Simulation summary

Crystal & Space group & Case & Method & Result \\
\hline
B1 aluminum nitride & - & uniaxial strain ε = +2% along [111] & MEAM (force field) & lowest optical phonon at the zone centre (negative if imaginary) 403.9 cm⁻¹ \\
Mn1 O8 Ru3 & C2/m, #12 & biaxial ε$_{∥}$ = +3%, (001) plane & DFT-PBE & longest distance from O to its first shell of neighbours 2.021 Å; strain normal to the (001) plane -4.108 % \\